At the DFT (r2SCAN) level, the Pt_Si-Li_i complex in c-Si (defect charge of +1) (remark: such values missed their lab check; the ground state's spin is unsure; one k-point can split like atoms by about 0.3 eV; the frozen core may make Si's shifts 10 to 20% too large) shows an initial-state Si 2p binding-energy shift from the perfect crystal (mean over 3 atoms 2.2 Å from the defect's centre) of 0.63 eV, an initial-state Si 2p binding-energy shift from the perfect crystal (mean over 3 atoms 3.1 Å from the defect's centre) of 0.34 eV, an initial-state Si 2p binding-energy shift from the perfect crystal (one atom 3.6 Å from the defect's centre, the lower in value of 2 sorts there) of -0.38 eV, an initial-state Si 2p binding-energy shift from the perfect crystal (mean over 3 atoms 3.6 Å from the defect's centre, the higher in value of 2 sorts there) of 0.39 eV, an initial-state Si 2p binding-energy shift from the perfect crystal (mean over 3 atoms 4.0 Å from the defect's centre) of 0.32 eV and an initial-state Si 2p binding-energy shift from the perfect crystal (one atom 4.9 Å from the defect's centre) of 0.08 eV.
According to DFT (r2SCAN), a vacancy of O next to a vacancy of O in ZrSiO4 (I41/amd) (charge -2) (remark: such values missed their lab check; the frozen core may make Si's shifts 10 to 20% too large) has an initial-state Si 2p binding-energy shift from the perfect crystal (one atom 2.0 Å from the defect's centre, the lower in value of 2 sorts there) of -1.22 eV and an initial-state Si 2p binding-energy shift from the perfect crystal (one atom 2.0 Å from the defect's centre, the higher in value of 2 sorts there) of -1.10 eV.